First-principles data

Task: estimate the DFT-r2SCAN result for Pb2CGe (space group Cm).
Answer: ρ 8.361 g cm⁻³, mean nearest-neighbour (NN) spacing 2.426 Å, unit cell dimension a 13.59 Å, unit-cell edge length b 4.060 Å, c 7.286 Å and β (conventional cell) 99.49 °

Q: What does DFT-PBE give for HfSiO4 (space group P-421m)?
A: The ρ is 7.284 g cm⁻³, the mean nearest-neighbour (NN) spacing is 1.847 Å, the unit cell dimension a is 4.535 Å, the c is 5.997 Å and the mean distance between the silicon site and the 6 closest atoms is 1.842 Å.
Experimentally, HfSiO4 (hafnon, I41/amd) has a density of 6.976 g/cm³ (X-ray).